When Sn4Pb4SeSTe6 (P-1, #2) is calculated with PET-MAD-S 1.6 (machine-learned potential), the V/N is 32 Å³ per atom. We ran DFT-HSE06 on BaLa2MgS5 (I4/mcm, #140) (uniaxial strain ε = -2% along [110]) and found that its calculated minimum direct energy gap is 2.280 eV. We ran HSE06+D3 on Ga3AlTeSe3 (P3m1, #156) ((0001) biaxial strain, ε_∥ = +1.5%, ε_⊥ = 0) and found that its mean nearest-neighbour (NN) spacing is 2.501 Å, its minimum first-shell distance around Al is 2.486 Å and its maximum first-shell bond length around aluminum is 2.617 Å. We ran TASK on CsMg2Pb2As3 (Pmmm, #47) and found that its density of states within about 0.2 eV of the Fermi energy is 0.077 states/eV per atom.